BEEF-vdW gives the (11-20) surface of Ti2NbAl3 [P-3m1] (6.8 Å film) a work function Φ of 4.5 eV. r2SCAN gives a film with its surfaces parallel to the (110) planes of CuAu₅Sn₄ (roughly 12 Å in thickness, outermost Sn sites occupied by Ag) a work function Φ of 4.4 eV. r2SCAN predicts that a (100)-oriented surface of monoclinic ZrTiGeSi₃ [C2] (slab thickness = 4.3 Å) has a work function Φ of 4.0 eV. HSE06 gives the (11-20) surface of HfPo [P63/mmc] (9.3 Å film) a work function Φ of 3.6 eV. r2SCAN gives a (100)-oriented surface of monoclinic Ta₂NbW₂Mo₄ [C2/m] (slab thickness = 12.8 Å) a work function Φ of 4.2 eV. BLYP predicts that a (010)-oriented surface of orthorhombic LaYIrGa [Amm2] (slab thickness = 10.4 Å) has a work function Φ of 2.0 eV. HSE06+D3(BJ) predicts that a 2D form of hexagonal TeAsCl [P6₃mc] (3L) (remark: doubtful) has a work function Φ of 7.8 eV. r2SCAN predicts that a (001)-oriented surface of monoclinic NiCu₆ [C2/m] (slab thickness = 15.0 Å) has a work function Φ of 4.5 eV. r2SCAN gives a (001)-oriented surface of orthorhombic YZr₅In₆ [Immm] (slab thickness = 20.0 Å) a work function Φ of 3.9 eV. LDA gives a (0001)-oriented surface of rhombohedral Ni₂Se₃ [R3̄c] (slab thickness = 5.2 Å) a work function Φ of 5.5 eV. r²SCAN+D3(BJ) gives a 2D form of tetragonal Ta₃Te₂ [I4/mmm] (2L) a work function Φ of 3.7 eV. PBEsol gives a (101̄0)-oriented surface of hexagonal Mn₂ZnC [P6₃/mmc] (slab thickness = 7.3 Å) a work function Φ of 4.0 eV. optB88-vdW predicts that the (100) surface of SrHfIr2Al [I-4m2] (12.7 Å film) has a work function Φ of 3.2 eV. HSE06 gives the (11-20) surface of Mg4PtSi2 [R-3m] (6.6 Å film) a work function Φ of 4.0 eV. WC predicts that a (001)-oriented surface of tetragonal WPd₄ [I4/m] (slab thickness = 5.7 Å) has a work function Φ of 4.6 eV. r2SCAN predicts that a (0001)-oriented surface of rhombohedral ZrTi₆Ge₄ [R3̄m] (slab thickness = 21.1 Å) has a work function Φ of 4.7 eV.